Task: estimate the r²SCAN result for In2Ga2AsSb3 (Pm).
Answer: length of lattice vector a 7.257 Å, cell parameter along the b axis 4.373 Å and length of lattice vector c 7.631 Å